Crystal & Case & Functional & Remark & ⁶⁷Zn quadrupole coupling C_Q (eQV_zz/h) [MHz] & EFG asymmetry parameter η \\
\hline
melt-quenched amorphous InGaZnO$_4$ (quench rate 3 K/ps) & Zn atom (bonded to 4 O at 1.91 to 2.12 Å), defect-free, quenched sample 7 & r2SCAN & such values missed their lab check; a learned potential made the glass; the sign means little, as η is near 1 & 22.7 & 0.94 \\